formula; symmetry; system; method; largest spin moment on one atom [μB]; energy relative to the unstrained cell [meV/atom]; mean in-plane stress, positive in tension [GPa]
trigonal CaVZnF₆; P312; +3.6% biaxial strain in the (0001) plane, other dimensions held; DFT (r2SCAN); 2.459; 20.23; 6.338